alpha-Al2O3 [R-3c], Ca on Al's site next to N on O's site, charge -1, spin 1/2, about C1 symmetry, nucleus: O with 4 Al at 1.85 to 1.97 Å, 2.63 Å from the atom with the most spin by HSE06 hybrid DFT -> ¹⁷O A_iso -11.2 MHz, ¹⁷O anisotropic HFCC A_aniso (A∥ = A_iso + 2A_aniso) -4.19 MHz, ¹⁷O C_Q 2.23 MHz, EFG asymmetry parameter η 0.40, site spin magnetisation (Voronoi-cell integration) 0.023 electrons, spin-up minus spin-down s occupation in the atom's PAW sphere 0.001 electrons
baddeleyite-type HfO2, pair made of Cu in an interstitial position and an Al atom occupying a Hf lattice site (Cu_i–Al_Hf), charge +3, spin 1/2, about C1 symmetry, nucleus: O with 1 Al at 2.03 Å, 3 Hf at 2.22 to 2.70 Å and 1 Cu at 2.36 Å, 2.47 Å from the atom with the most spin by r²SCAN on HSE06 geometries (remark: in a test radical the isotropic part was over 25% off the all-electron value) -> ¹⁷O A_iso -22.5 MHz, ¹⁷O anisotropic HFCC A_aniso (A∥ = A_iso + 2A_aniso) -19.0 MHz
α-quartz GeO2, pair made of a Ge monovacancy and a F atom occupying an O lattice site (V_Ge–F_O), charge 0, spin 1/2, about C1 symmetry, nucleus: O with 1 Ge at 1.77 Å, with the most spin by r²SCAN on HSE06 geometries (remark: in a test radical the isotropic part was over 25% off the all-electron value) -> ¹⁷O A_iso -92.3 MHz, ¹⁷O anisotropic HFCC A_aniso (A∥ = A_iso + 2A_aniso) -136 MHz
ZrSiO4 [I41/amd], Al on Si's site, charge 0, spin 1/2, about Cs symmetry, nucleus: O with 1 Al at 1.82 Å and 2 Zr at 2.22 to 2.36 Å, with the most spin by r²SCAN on HSE06 geometries (remark: a lower, rearranged state exists; in a test radical the isotropic part was over 25% off the all-electron value) -> ¹⁷O A_iso -81.4 MHz, ¹⁷O anisotropic HFCC A_aniso (A∥ = A_iso + 2A_aniso) -104 MHz
ordered Hf0.5Zr0.5O2 [Pc, No. 7], pair made of H in an interstitial position and a Ta atom occupying a Hf lattice site (H_i–Ta_Hf), polar orthorhombic phase, Hf and Zr in alternate (001) planes, charge -1, spin 1/2, about C1 symmetry, nucleus: O with 2 Zr at 2.05 to 2.16 Å, 1 Hf at 2.06 Å and 1 Ta at 2.75 Å, 2.75 Å from the atom with the most spin by DD-PBE0 on HSE06 geometries -> ¹⁷O A_iso -10.2 MHz, ¹⁷O anisotropic HFCC A_aniso (A∥ = A_iso + 2A_aniso) -0.83 MHz, ¹⁷O C_Q -1.09 MHz, site spin magnetisation (Voronoi-cell integration) 0.011 electrons
wurtzite ZnO [P63mc], Cu on Zn's site next to S on O's site, charge 0, spin 1/2, about Cs symmetry, nucleus: O with 1 Cu at 1.91 Å and 3 Zn at 1.96 to 1.98 Å, 1.91 Å from the atom with the most spin, mean of 2 alike by HSE06 hybrid DFT -> ¹⁷O A_iso -22.2 MHz, ¹⁷O anisotropic HFCC A_aniso (A∥ = A_iso + 2A_aniso) -12.2 MHz, ¹⁷O C_Q 0.72 MHz, EFG asymmetry parameter η 0.61, site spin magnetisation (Voronoi-cell integration) 0.066 electrons, spin-up minus spin-down s occupation in the atom's PAW sphere 0.003 electrons
β-Ga2O3, Os atom occupying a Ga lattice site (Os_Ga), charge +1, spin 1, on the Ga site with 6 O at a mean 2.00 Å, about Cs symmetry, nucleus: O with 2 Ga at 1.88 Å and 1 Os at 1.96 Å, 1.96 Å from the atom with the most spin by PBEsol on HSE06 geometries -> ¹⁷O A_iso -1.85 MHz, ¹⁷O anisotropic HFCC A_aniso (A∥ = A_iso + 2A_aniso) -7.35 MHz, ¹⁷O C_Q 5.75 MHz, site spin magnetisation (Voronoi-cell integration) 0.159 electrons
monoclinic ZrO2 [P21/c], C on O's site next to Mg on Zr's site, charge 0, spin 1, on the O site with 3 Zr at a mean 2.09 Å, about C1 symmetry, nucleus: O with 4 Zr at 2.11 to 2.32 Å, 2.61 Å from the atom with the most spin by PBEsol on HSE06 geometries -> ¹⁷O A_iso -12.0 MHz, ¹⁷O anisotropic HFCC A_aniso (A∥ = A_iso + 2A_aniso) -3.16 MHz, ¹⁷O C_Q -0.89 MHz, site spin magnetisation (Voronoi-cell integration) 0.049 electrons
hafnon (HfSiO4), pair made of a Hf monovacancy and a P atom occupying a Si lattice site (V_Hf–P_Si), charge 0, spin 1/2, about C1 symmetry, nucleus: O with 1 Si at 1.63 Å and 2 Hf at 2.11 to 2.26 Å, 2.85 Å from the atom with the most spin by PBEsol on HSE06 geometries (remark: this charge is never the stable one) -> ¹⁷O A_iso -2.55 MHz, ¹⁷O anisotropic HFCC A_aniso (A∥ = A_iso + 2A_aniso) -4.05 MHz, ¹⁷O C_Q 2.53 MHz, site spin magnetisation (Voronoi-cell integration) 0.024 electrons
rutile TiO2 [P4_2/mnm, No. 136], Os atom occupying a Ti lattice site (Os_Ti), charge 0, spin 1, about D2h symmetry, nucleus: O with 3 Ti at 1.90 to 1.99 Å, 5.39 Å from the atom with the most spin, mean of 4 alike by r²SCAN on HSE06 geometries (remark: in a test radical the isotropic part was over 25% off the all-electron value) -> ¹⁷O A_iso -0.38 MHz, ¹⁷O anisotropic HFCC A_aniso (A∥ = A_iso + 2A_aniso) -0.28 MHz
MgO [Fm-3m], Mn on Mg's site, charge +1, spin 2, about D4h symmetry, nucleus: O with 1 Mn at 1.98 Å and 5 Mg at 2.12 to 2.26 Å, 1.98 Å from the atom with the most spin, mean of 4 alike by DD-PBE0 on HSE06 geometries -> ¹⁷O A_iso -1.29 MHz, ¹⁷O anisotropic HFCC A_aniso (A∥ = A_iso + 2A_aniso) 1.50 MHz, ¹⁷O C_Q -2.94 MHz, site spin magnetisation (Voronoi-cell integration) 0.010 electrons
hexagonal La2O3, pair made of a N atom occupying an O lattice site and a Ge atom occupying a La lattice site (N_O–Ge_La), charge +3, spin 1/2, on the O site with 4 La at a mean 2.39 Å, about C1 symmetry, nucleus: O with 1 N at 1.35 Å and 5 La at 2.76 to 3.17 Å, 1.35 Å from the atom with the most spin by DD-PBE0 on HSE06 geometries -> ¹⁷O A_iso -27.9 MHz, ¹⁷O anisotropic HFCC A_aniso (A∥ = A_iso + 2A_aniso) -51.9 MHz, ¹⁷O C_Q -11.1 MHz, site spin magnetisation (Voronoi-cell integration) 0.298 electrons
wurtzite GaN [P63mc], Fe on Ga's site next to O on N's site, charge +1, spin 5/2, about Cs symmetry, nucleus: O with 3 Ga at 2.02 to 2.04 Å and 1 Fe at 2.03 Å, part of the defect, 2.03 Å from the atom with the most spin by r²SCAN on HSE06 geometries (remark: in a test radical the isotropic part was over 25% off the all-electron value) -> ¹⁷O A_iso -12.3 MHz, ¹⁷O anisotropic HFCC A_aniso (A∥ = A_iso + 2A_aniso) -2.22 MHz
InGaZnO4 [P2/m, No. 10], vanadium atom occupying a Ga lattice site, Ga and Zn ordered in rows, charge 0, spin 1, about Cs symmetry, nucleus: O with 1 Ga at 1.88 Å, 1 V at 1.93 Å and 1 Zn at 2.00 Å, 1.93 Å from the atom with the most spin, mean of 2 alike by PBEsol on HSE06 geometries -> ¹⁷O A_iso 1.13 MHz, ¹⁷O anisotropic HFCC A_aniso (A∥ = A_iso + 2A_aniso) -2.16 MHz, ¹⁷O C_Q 4.39 MHz, site spin magnetisation (Voronoi-cell integration) 0.020 electrons
low quartz (SiO2), pair made of a S atom occupying an O lattice site and a F atom occupying an O lattice site (S_O–F_O), charge 0, spin 1/2, about C1 symmetry, nucleus: O with 2 Si at 1.62 Å, 3.3 Å from the atom with the most spin by PBEsol on HSE06 geometries (remark: this charge is never the stable one) -> ¹⁷O A_iso -8.12 MHz, ¹⁷O anisotropic HFCC A_aniso (A∥ = A_iso + 2A_aniso) -1.12 MHz, ¹⁷O C_Q -5.10 MHz, site spin magnetisation (Voronoi-cell integration) 0.016 electrons